First-principles data

Task: estimate the r²SCAN result for the vacancy-C pair (V(O)–C(O)) in sapphire (Al2O3) (net spin 0 μB at charge +2 and 1 μB at charge +1, in a metastable form at charge +2) (remark: a lower electronic state was found; such values missed their lab check).
Answer: energy released on relaxing charge state +2 from the equilibrium geometry of charge state +1 to its own 1.22 eV and energy released on relaxing charge state +1 from the equilibrium geometry of charge state +2 to its own 3.19 eV